Calculated properties

Task: estimate the RPBE on r²SCAN+rVV10 geometries result for an orthorhombic (Pca2_1) HfO2(111) ferroelectric capacitor with Ru(0001) electrodes at zero bias (6 cation planes thick, hcp Ru strained to fit the film, abrupt single-domain model, polarization counted from cubic fluorite, with 1/2 F added for each outermost cation at its top interface, polarized away from the top interface) (remark: the same calculation in HSE06 missed its lab check).
Answer: Φn (P pointing away from the interface) 2.42 eV, conduction-band offset from the electrode Fermi level (P toward the interface) 2.19 eV, EF − EV at the interface that the polarisation points away from 2.11 eV and hole injection barrier at the electrode to which the polarization points 2.35 eV

Task: estimate the r2SCAN result for an In atom (bonded to 6 O; 2.74 Å from the defect) at interstitial H (charge +1; as a hydroxyl; nearest metals In at 2.6 Å, In at 2.7 Å, In at 3.1 Å, In at 3.3 Å and In at 3.4 Å) in amorphous In2O3 (remark: not checked against measurements; a learned potential made the glass; includes a lasting rearrangement of the glass; without the cell's charged background, about 0.2 eV higher per unit of positive charge; with the core hole its sign may differ).
Answer: In 1s XPS binding energy shift (initial-state approximation) referenced to the mean of all In sites in the defect-free film -0.30 eV and initial-state indium 1s core-electron binding energy minus that of the same atom without the defect 0.01 eV

Task: estimate the r²SCAN+rVV10 on r²SCAN geometries result for an interstitial Be atom in amorphous hydrogenated silicon nitride, a-SiN:H, containing 20 at.% H (most stable site in each amorphous cell, cell-averaged) (remark: not checked against measurements; the glass is a bond-switching model; the guest binds to a flaw of the glass in some cells).
Answer: trap level Et − Ev (+2/0) 1.02 eV

Q: What does r²SCAN+rVV10 give for the reaction Si-O + HCl → Si-Cl + H-O of one molecule with one Si-O bond in low-density amorphous SiO2 network (for one representative 1.62 Å Si–O bond, attacked Si coordinated by 4 O, leaving O by 2 Si, Si–O–Si angle 123°) (remark: this method missed its lab check on reaction energies; the glass is a bond-switching model)?
A: The reaction energy relative to the gas-phase molecule and the pristine glass (negative = exothermic) is 0.76 eV.

Task: estimate the BEEF-vdW on rescaled rev-vdW-DF2 geometries result for outward diffusion of N at the Ni/Si-terminated NiSi(010) surface (axes b < a < c, the most weakly bound atom of an adsorbed layer of 5.2 N atoms/nm² (3 per cell), with the others left on the surface, from its most stable site 2.15 to 4.3 Å deep to that up to 2.15 Å deep) (remark: not checked against measurements; not the effective barrier, as the route passes a lower minimum that would trap the atom).
Answer: energy of the saddle point relative to the starting site, without zero-point energy 1.00 eV

Q: What does PBEsol give for P occupying Al sites at the coincidence-lattice interface of Al3Sc(111) against N-terminated TaN(0001) (WC structure) (1 solute per 0.87 nm², 1:4 surface unit cell match, twist angle 0°, TaN strain -1.6% and -1.6%) (remark: not checked against measurements; an idealized interface, with no sites tried inside the TaN)?
A: The minimum segregation energy over all sites, relative to a substitutional site in bulk Al3Sc (negative if bound) is -0.19 eV.

Task: estimate the r²SCAN+rVV10 result for the etch step (*N)2(*NH)Si(NH2) + HF(g) → (*N)2SiF(NH2)···*NH2 (HF adding across the Si-N back bond (to *NH), with a neighbouring group of the surface as the proton's relay) on amorphous Si3N4 with NH2 and NH surface densities of 4.3 and 4.3 nm⁻² (Si site (starting bonds N 1.71, N 1.71, N 1.81, N 1.85 Å), cell area 1.16 nm²) (remark: this method missed its lab check on barriers; a higher saddle may lie on the way; its edge-sharing tetrahedra may be unusually reactive; one patch of a glass that a learned potential made; one site of one small amorphous model; the saddle covers only a later part of the step; the surface is metastable, as it has a lower form).
Answer: ΔE‡ relative to the adsorbed reactants 1.55 eV

Q: What does r²SCAN+rVV10 give for a surface W atom (bonded to 10 W, and to C of the adsorbate; level with the adsorbate-free surface's top heavy atom) beside intact adsorbed CF3COOH on bare W(110) (coverage 0.88 per nm²)?
A: The W-W bond length (min) is 2.69 Å, the maximum W–W bond length is 3.33 Å and the W–C bond length to the adsorbate is 2.20 Å.

Q: What does HSE06 ΔSCF on r²SCAN+rVV10 geometries give for a Xe atom (no bond to the surface) of reacted XeF2 (split into Xe (with no bond to the surface) and 2 × F (on Ge)) on Ge(100)-(2×1), with one OH and one H on each dimer, and every OH on the same side of the row (coverage 0.78 per nm²) (remark: its lab check passed, but had no case like this; other products may be lower)?
A: The binding energy Eb of the xenon 3d5/2 level with respect to the vacuum level of the surface without adsorbates (calibrated to one measured line) is 675.09 eV.

Task: estimate the optB88-vdW on rev-vdW-DF2 geometries result for an ordered monolayer of the phosphonic acid C6H2F5O3P (R-PO(OH)2 → RPO3H* + H*, R = pentafluorophenyl, H* on a surface anion) on bare GaN(10-10) (3.04 molecules per nm², 1 per cell) (remark: this kind of calculation missed its lab check; such changes were mostly too negative; protons moved, so the layer isn't quite the equation's product).
Answer: vacuum level shift ΔE_vac on coating, excluding band bending 1.98 eV

Task: estimate the LAK on r²SCAN geometries result for an O atom (bonded to 1 In, 1 Ga and 1 Zn; 3.52 Å from the defect) at interstitial H (charge -1; as a hydroxyl; nearest metals In at 2.7 Å, In at 2.7 Å, In at 2.7 Å, In at 2.8 Å and Ga at 3.1 Å) in amorphous 3:1:1 indium-gallium-zinc oxide (remark: such values missed their lab check; a learned potential made the glass; metals trap two of the electrons, and in HSE06 such forms are almost never as stable as charge +1; includes a lasting rearrangement of the glass).
Answer: electric quadrupole coupling constant C_Q of the O-17 nucleus 4.12 MHz

Task: estimate the r²SCAN+rVV10 result for the Ti monomer at an A step (square microfacet) on Cu(111) (remark: this method missed its lab check on barriers; the adatom is metastable, as it's lower once it enters or rearranges the surface).
Answer: upper-terrace diffusion barrier (hopping) 0.045 eV, diffusion barrier for hopping along the lower step edge 0.143 eV, descent saddle-point energy for the hop mechanism, relative to the upper-edge adsorption site 0.890 eV, saddle-point energy for hopping down the step relative to the terrace-diffusion saddle point 0.845 eV, energy barrier for an adatom at the upper step edge to descend by exchange with a step-edge atom 0.522 eV and ΔEES for the exchange mechanism, ETS(descent) − ETS(terrace) 0.476 eV

Task: estimate the rev-vdW-DF2 result for the band of the antisymmetric Si-C stretch of CH3 bonded to Si (mixed with the rock of CH3 bonded to Si; one mode per cell) at the reacting site after the step SiMe3(NMe2) → SiMe3* + NMe2* on bare InAs(110) surface (computational cell 1.6 nm² in area) (remark: the product may have lower forms).
Answer: harmonic vibrational frequency 673 cm^-1

Q: What does ωB97M-V/SMD//B3LYP-D4 give for the transition state for hydrolysis of the In-N bond of the In(NH2)2(NH3)-NHIn(NH2)2(NH3) cluster model of InN in water (3 further explicit waters, in pure water, hydrolysis; at this point: In-N breaks)?
A: The Wiberg bond index of the In–N bond to the leaving group is 0.11, the IAO partial charge of the central In is 1.46 e and the net atomic charge of the leaving N from IAO population analysis is -1.05 e.

Q: What does HSE06 give for a nearest-neighbor Si_Hf–W_Hf pair in HfZrO4 (hafnium zirconate) (space group Pc) (polar orthorhombic phase, Hf and Zr in alternate (001) planes, charge 0, spin 1, about C1 symmetry, nucleus: Zr with 7 O at 2.11 to 2.30 Å, 3.36 Å from the atom with the most spin) (remark: hardly checked against measurements for such a metal; the isotropic part lacks core polarization)?
A: The ⁹¹Zr dipolar hyperfine term T (A∥ = a_iso + 2T) is -0.50 MHz.

Task: estimate the PBEsol result for the band of the Hf-N stretch of NH bonded to C and Hf (mixed with the skeletal bend at C bonded to two C and N; skeletal bend at Hf bonded to N and six O; the lower in wavenumber of 2 such; one mode per cell) at the reacting site after the step OH* + aniline → NHPh* + H2O on hydroxylated m-HfO2(-111) surface (OH coverage: 2.3 nm⁻² terminal, 2.3 nm⁻² bridging) (computational cell 1.3 nm² in area) (remark: the product may have lower forms).
Answer: average length of the bonds undergoing the stretching vibration 2.133 Å

Task: estimate the r²SCAN+rVV10 result for a free-standing (010) film of 6 cation layers cut from polar orthorhombic (Pca21) ZrO2 (polar axis c, 2×1 cell, bare, doped with 1 Si for Zr per 54 Å² cell, dopants in the outermost cation layer) (remark: not checked against measurements).
Answer: mean Δ bond vector, doped vs undoped, in cation layer 1 from the dopant-side face 0.45 Å, mean Δ bond vector, doped vs undoped, in cation layer 2 from the dopant-side face 0.22 Å, mean Δ bond vector, doped vs undoped, in cation layer 3 from the dopant-side face 0.07 Å, mean Δ bond vector, doped vs undoped, in cation layer 4 from the dopant-side face 0.02 Å, mean Δ bond vector, doped vs undoped, in cation layer 5 from the dopant-side face 0.01 Å and mean Δ bond vector, doped vs undoped, in cation layer 6 from the dopant-side face 0.01 Å

Q: What does r2SCAN give for vanadium at an interstitial site in cubic NiSi2 (nickel disilicide) (space group Fm-3m)?
A: The Bader charge on V is 0.78 e, the local magnetic moment on V is 0 Bohr magnetons, the relaxation volume is 7.8 Å^3, the minimum V-Si distance is 2.43 Å and the minimum V-Ni distance is 2.76 Å.

Q: What does r²SCAN+rVV10//rev-vdW-DF2 give for CHCHCCHCHCO adsorbed on the Rh(100) surface (remark: the same calculation in rev-vdW-DF2 missed its lab check)?
A: The formation energy relative to CH4(g), H2O(g) and H2(g) is 5.46 eV.

Q: What does optB88-vdW//rev-vdW-DF2 give for the reaction Mo(Cp)* + H* → Mo* + CpH* on Mo/N-terminated β-Mo2N(001) (remark: this method puts whole depositions too far uphill)?
A: The ΔE of reaction with adsorbates at infinite separation is 0.73 eV.

Q: What does binary-encounter-Bethe (BEB) theory on G0W0 levels//ωB97X-D3(BJ) give for gaseous Nb(OEt) (name: ethoxoniobium) (remark: not checked against measurements)?
A: The total electron ionization cross section at 8 eV is 0.704 Å², the total electron ionization cross section at 10 eV is 1.92 Å², the total electron ionization cross section at 12 eV is 3.16 Å², the total electron ionization cross section at 15 eV is 5.04 Å², the total electron ionization cross section at 20 eV is 8.08 Å² and the total electron ionization cross section at 30 eV is 11.9 Å².

Task: estimate the r²SCAN + transition-state theory with a kT/h prefactor result for an O vacancy near the interface of La-doped HfO2/SiO2 on Si(001) (4.8 Å into the amorphous HfO2 from interface 2, the first interface of SiO2 with HfO2, total charge 0, reaction: the O vacancy + H2 → 2 H on its cations) (remark: one path at one site in one model; the reactants have a lower arrangement; not checked against measurements).
Answer: common logarithm of the forward rate coefficient in s⁻¹, with zero-point correction, at 125 °C 10.7 and common logarithm of the forward rate coefficient in s⁻¹, with zero-point correction, at 400 °C 11.9

Task: estimate the DD-r²SCAN result for As on O's site in monoclinic ZrO2 (space group P21/c) (on the O site with 3 Zr neighbours at a mean 2.09 Å, net spin 0 μB at charge +1 and 1 μB at charge 0, in a metastable form at charge +1) (remark: it has rearranged away from the named sites; a lower electronic state was found; one charge is never the lowest (negative U); the carrier changes its orbital on the way; the host also self-traps holes; such barriers missed their lab check, and real ones can be far lower).
Answer: classical activation energy for hole capture at charge 0, from the CC diagram 2.20 eV and Eb (Marcus), hole capture, q = 0 0.76 eV

Q: What does PBE0-D3(BJ) on r²SCAN+rVV10 geometries give for the reaction Si-O + H2S → Si-SH + H-O of one molecule with one Si-O bond in organosilica glass (SiCOH) with equimolar CH3 and Si (model composition Si22C22O33H66) (lowest among the bonds of this kind examined) (remark: the same calculation in r2SCAN+rVV10 missed its lab check on reaction energies; the glass is a bond-switching model)?
A: The reaction energy relative to the gas-phase molecule and the pristine glass (negative = exothermic) is -0.02 eV.

Task: estimate the PBEsol result for the band of the Ga-O stretch of O bonded to Ga, In and Zn (mixed with the Zn-O stretch of O bonded to two Ga and two Zn; one mode per cell) at the reacting site before the step O-H* + O-ZnEt* → (O)2Zn* + C2H6 (earlier: ZnEt2 binds at O-H and loses Et as C2H6) on a-InGaZnO4 terminated by OH at an areal density of 6.9 nm⁻² (computational cell 1.2 nm² in area) (remark: such values missed their lab check in r2SCAN+rVV10; one small patch, and a learned potential made the glass; less sure, as it couples to atoms that were held).
Answer: harmonic vibrational frequency 500 cm^-1

Q: What does r²SCAN+rVV10 give for the reaction Si-O + H2S → Si-SH + H-O of one molecule with one Si-O bond in hydrogen-free a-SiOC containing 9 at.% carbon (Si42C10O64 cell) (lowest among the bonds of this kind examined) (remark: barely checked against measurements; the glass is a bond-switching model; probably about 0.2 eV too low, to judge by coupled cluster on molecules)?
A: The transition-state energy relative to the gas-phase molecule and pristine glass is 0.45 eV.

Task: estimate the r2SCAN result for an H atom (neighbours Zn at 1.75 Å (which has 3 O), In at 1.91 Å (5 O); nearest O at 2.40 and 2.52 Å) at an O vacancy holding two H (charge 0; as two H on metals; the missing O was bonded to 1 Ga and 3 Zn; nearest metals Ga at 1.6 Å, Zn at 2.1 Å, Zn at 2.2 Å, Zn at 2.7 Å and Zn at 3.4 Å) in amorphous 1:3:6 indium-gallium-zinc oxide (remark: such values missed their lab check, which had only other elements; a learned potential made the glass; the sign means little, as η is near 1).
Answer: ²H quadrupole coupling constant C_Q -0.032 MHz and quadrupolar asymmetry parameter ηQ 0.99

Task: estimate the r²SCAN on HSE06 geometries result for Hf_C in cubic diamond (carbon) (charge +1, spin 1/2, about Cs symmetry, nucleus: C with 4 C at 1.51 to 1.55 Å, 2.26 Å from the atom with the most spin, mean of 2 alike).
Answer: atomic spin population (Voronoi partitioning) 0.015 electrons

Q: What does HSE06 give for La on Nb's site in B-Nb2O5 (space group C2/c) (with the pure elements as reservoirs) (remark: a hybrid suits this metal reservoir poorly; not checked against measurements)?
A: The energy of defect formation with the Fermi level at the gap centre is 1.87 eV, the energetically most favorable charge state, Fermi level halfway between VBM and CBM is -2 e, the formation energy (charge +2, Fermi level at VBM) is -0.30 eV, the formation energy (charge +1, Fermi level at VBM) is 1.09 eV, the formation energy (charge 0, Fermi level at VBM) is 2.54 eV and the formation energy (charge -2, Fermi level at VBM) is 5.95 eV.

Q: What does ωB97X-D3(BJ) give for gaseous SePhCl⁺ (doublet, cation of: chloro(phenyl)selenium)?
A: The Hirshfeld charge on Se is 0.47 e, the Hirshfeld charge on the phenyl ligand is 0.44 e, the Hirshfeld charge on Cl is 0.09 e, the integrated spin density on the Se atom (Hirshfeld partitioning) is 0.52, the Hirshfeld spin population on the phenyl ligand is 0.39 and the integrated spin density on the Cl atom (Hirshfeld partitioning) is 0.09.

Task: estimate the r²SCAN+rVV10 with HSE06 band edges result for Co_i in rhombohedral dibismuth tritelluride (growth conditions chosen to minimise the dopant's formation energy, Co chemical potential 0 eV referenced to the element) (remark: a lower state may be missing; the defect may not keep this charge in a larger cell; not checked against measurements).
Answer: formation energy (charge +4, Fermi level at VBM) 1.25 eV

Q: What does HSE06 give for substitutional carbon (C_O) with additional hydrogen near the a-HfO2/a-InGaZn4O7 heterointerface (6.2 angstroms inside the InGaZn4O7 (amorphous) from interface 1) (remark: one site in one model; includes a wider rearrangement of the stack; an unsure charge correction; not checked against measurements)?
A: The energy released on binding a free H atom, with the defect in charge state +5 both before and after is 3.61 eV, the energy released on binding a free H atom, with the defect in charge state +4 both before and after is 0.59 eV, the hydrogen binding energy (positive when bound, relative to the free atom) for EF at the top of the valence band of amorphous InGaZn4O7 is 5.12 eV, the energy gain on capture of a free H atom (positive if bound), Fermi level at the centre of the a-InGaZn4O7 gap is 3.88 eV and the hydrogen binding energy (positive when bound, relative to the free atom) for EF at the bottom of the conduction band of amorphous InGaZn4O7 is 2.64 eV.